Simulation summary

HSE06//r2SCAN+rVV10 run on β-Si3N4(0001) slab first terminated by 6.0 F and 6.0 NH per nm², now with 3 additional F in place of each of 2.0 N per nm², 1.50 nm² cell (remark: a rebuilt layer, which a real surface needn't reach) finished: modification-induced vacuum level shift, measured against the potential deep inside the slab = 0.58 eV
rev-vdW-DF2//r2SCAN+rVV10 run on initially clean monoclinic HfO2(-111) with 0.8 HCl per nm² adsorbed, 1.31 nm² cell finished: modification-induced vacuum level shift, measured against the potential deep inside the slab = 0.08 eV
r2SCAN+rVV10 run on HF/In2O3(111) (bixbyite phase, coverage 10.1 nm⁻², clean starting surface), 1.78 nm² cell (remark: a rebuilt layer, which a real surface needn't reach) finished: modification-induced vacuum level shift, measured against the potential deep inside the slab = 0.52 eV
HSE06//r2SCAN+rVV10 run on initially bare AlN(10-10) after substitution of 3.2 N per nm², each by 3 Br, 0.93 nm² cell (remark: a rebuilt layer, which a real surface needn't reach) finished: modification-induced vacuum level shift, measured against the potential deep inside the slab = 1.22 eV